Calculated properties

1. Ni5Ag3 (Fmmm): EAM (force field) Debye temperature from elastic constants 252.3 K
2. FrMnBr3 (P63/mmc): r2SCAN (remark: not the ground state) Debye temperature from elastic constants 121.0 K
3. Ti3GaO (Cmcm): PBEsol Debye temperature from elastic constants 524.1 K
4. Ti6CrIr5 (Cmmm): PET-OMat-S (machine-learned potential) Debye temperature from elastic constants 304.3 K
5. Ti2NbCo (P4/mmm): PBEsol Debye temperature from elastic constants 333.2 K
6. ZnCd5O6 (P31m): CHGNet 0.3.0 (machine-learned potential) Debye temperature from elastic constants 246.0 K
7. Sc2TaC2 (C2/c): r2SCAN Debye temperature from elastic constants 553.1 K
8. ZnSnPBi (Cc): PET-MAD-S 1.6 (machine-learned potential) Debye temperature from elastic constants 225.6 K